crystal	space group	case	functional	remark	result	observed
AcBi3S6	P21/m	(101)-oriented surface	r²SCAN+rVV10	-	surface energy 0.42 J/m2	-
K2NiO2	I4/mmm	-	derived from the RPA on the spins' coupling (on r²SCAN+U's orbitals)	-	lead of the best antiparallel order over parallel spins by the RPA 7 meV per magnetic atom	-
FeCo10B3	Fm-3m	-	r²SCAN	-	calculated band gap 0.00 eV	-
YMn2Pd9	P4/mmm	-	r²SCAN	-	largest atomic moment 4.19 μB; magnetisation 0.00 T; size of the spin polarisation at Fermi level 0.00 %; lead of parallel spins over the best other order -8 meV per magnetic atom	-
AgBi5S8	C2/m	(001)-oriented surface	r²SCAN	may be polar	surface energy 0.35 J/m2	-
ordered K1.5Na0.5FeO4	P-3m1	-	PBEsol+DMFT at 600 K, paramagnetic	-	largest instantaneous local moment along one axis by DMFT 2.23 μB; paramagnet's largest lasting local moment along one axis by DMFT 1.63 μB; gap of the paramagnet by DMFT 0.9 eV	-
Nowotny–Juza LiZnP	-	-	HSE06	-	calculated band gap 2.07 eV	band gap = 2.04 eV (half-Heusler)
ordered Ba1.5Sr0.5MgSi2O7	Cm	-	HSE06	-	calculated band gap 6.28 eV	-
SrZnSn2	P21/m	(10-1) surface	r²SCAN	-	work function 2.99 eV	-
Ba3As2O6	P-1	-	HSE06	-	calculated band gap 4.58 eV	-
LiCo2Ni8	C2/m	-	r²SCAN	-	magnetic moment 0.83 μB/atom	-
Mg4VO5	C2/m	start: HSE06	DFT (HSE06)	-	band gap of the HSE06 run from which G0W0 starts 3.33 eV	-